Calculated properties

Ge2Sb2Te3S2 (Cm)
functional: LDA
volume per atom: 27.1 Å^3/atom

Y2PdPb (P21/m)
functional: r2SCAN
volume per atom: 25.8 Å^3/atom